When Ta₂AuAl [No. 139] is calculated with GGA-PBEsol, the average DOS within approximately ±0.2 eV of the Fermi level is 0.559 states/eV per atom, the mean Fermi velocity ⟨vF⟩ is 4.672 10⁵ m/s, the Voigt–Reuss–Hill shear modulus is 54.35 GPa, the VRH-averaged elastic modulus E is 149.1 GPa, the elastic constant C11 is 226.3 GPa and the elastic constant C12 is 216.1 GPa.
When FeBi₂F₈ [No. 12] is calculated with r²SCAN, the V/N is 14.5 A^3/atom.
When YGaCl₆ [No. 148] is calculated with r²SCAN, the V/N is 24.4 A^3/atom.
When MoMn2Ga [Fm-3m] is calculated with r2SCAN+rVV10 (remark: doubtful), the net magnetization is 1.35 μB/atom.